First-principles data

Within r2SCAN+rVV10, the reaction [C6H6N]* + HfCp2Me2 → Me* + [C6H6N]Hf(C5H5)2Me* (HfCp2Me2 = bis(cyclopentadienyl)dimethylhafnium) at a full inhibitor layer of aniline (bound by aniline → C6H6N* + ½ H2; 1.9 per nm²), less one molecule per cell, on bare Ru(0001) (1.57 nm² cell) (remark: not checked against measurements) is found to have a ΔE, separated reactants → adsorbed products of -1.83 eV.
Within optB88-vdW//r2SCAN+rVV10, the reaction Ru(tmm)(CO)3 → Ru(tmm)(CO)2* + CO* (Ru(tmm)(CO)3 = tricarbonyl(trimethylenemethane)ruthenium) on Mo(110) surface covered by half a monolayer of oxygen on triply coordinated sites in a (2×1) pattern (1.12 nm² of surface per supercell) (remark: r2SCAN+rVV10 missed its lab check on barriers; a lower, reacted state exists) is found to have an activation energy from the adsorbed state of 0.30 eV.
Diethylzinc adsorbed on a full inhibitor layer of aniline (bound by aniline → C6H6N* + ½ H2; 4.5 per nm²) on TiN(100) (clean surface) (1.78 nm² of surface per supercell) was studied in r2SCAN+rVV10, where its shortest distance from the molecule's Zn to an inhibitor's H equals 2.46 Å, its height of the precursor Zn atom above the topmost heavy atom of the undisturbed layer equals 2.1 Å and its adsorbate net charge from Bader analysis equals -0.01 e.
H2 adsorbed on amorphous MoO3 with 4.1 OH per nm² (a model of molybdenum's native oxide), carrying the product of Mo(cht)(CO)3 → Mo(cht)(CO)2* + CO (1.46 nm² cell) was studied in HSE06-D3(BJ)//r2SCAN+rVV10 (remark: not checked against measurements; one patch of a glass that a learned potential made; the precursor's own reaction is doubtful; the reference surface relaxed to a lower form), where its molecular ΔE_ads (negative for binding) equals -0.32 eV.
The reaction Hf(NMe2)4 → HfC8H24N4(H)* (in which the surface's O-H bond parts, with what it took from the surface in brackets; Hf(NMe2)4 = tetrakis(dimethylamido)hafnium) at a full inhibitor layer of (3-aminopropyl)triethoxysilane (bound by APTES + H* → SiC7H18NO2* + C2H6O; 1.7 per nm²), less one molecule per cell, on amorphous HfO2 with 6.7 OH/nm² (1.19 nm² of surface per supercell) was studied in r2SCAN+rVV10 (remark: not checked against measurements; one patch of a glass that a learned potential made; the reference layer relaxed to a lower form), where its ΔE, separated reactants → adsorbed products equals -2.28 eV.
The reaction Ru(tmm)(CO)3 → Ru(CO)3* + tmm* (Ru(tmm)(CO)3 = tricarbonyl(trimethylenemethane)ruthenium) on W(110) surface covered by half a monolayer of oxygen on triply coordinated sites in a (2×1) pattern (1.13 nm² of surface per supercell) was studied in r2SCAN+rVV10 (remark: not checked against measurements), where its ΔEr for forming the adsorbed products from the non-interacting reactants, with the surface annealed equals -2.47 eV.
The reaction O-H* + Ru(EtCp)2 → O-Ru(EtCp)* + EtCpH (Ru(EtCp)2 = bis(ethylcyclopentadienyl)ruthenium) at a full inhibitor layer of trimethoxy(phenyl)silane (bound by SiPh(OMe)3 + H* → SiC8H11O2* + CH4O; 2.1 per nm²), less one molecule per cell, on amorphous SiO2 with 4.1 OH per nm² (1.45 nm² cell, gas at 10 Pa) was studied in transition-state theory on r2SCAN+rVV10 (remark: not checked against measurements; one patch of a glass that a learned potential made; the product can fall back, so it assumes a further step that takes 1 s; the reference layer relaxed to a lower form; the slab has a lower form; with estimated vibrations), where its log10(r_net / s⁻¹) per site at 250 °C, competing reactions neglected equals -15.4 and its log10(r_net / s⁻¹) per site at 350 °C, competing reactions neglected equals -12.2.
The reaction AlCl3 → AlCl2* + Cl* at a full inhibitor layer of aniline (bound by aniline → C6H6N* + ½ H2; 5.4 per nm²) on clean (111) surface of copper (at a gas pressure of 10 Pa, in a 1.48 nm² simulation cell) was studied in transition-state theory on optB88-vdW//r2SCAN+rVV10 (remark: not checked against measurements; an inhibitor lifts off the surface, over an unknown barrier; from a constrained structure, not a true saddle; includes a rearrangement of the surface; the product can fall back, so it assumes a further step that takes 1 s; the top may be a constrained point on the way into the layer; with estimated vibrations), where its log10(r_net / s⁻¹) per site at 150 °C, competing reactions neglected equals -5.6, its log10(r_net / s⁻¹) per site at 250 °C, competing reactions neglected equals -6.8 and its log10(r_net / s⁻¹) per site at 350 °C, competing reactions neglected equals -7.6.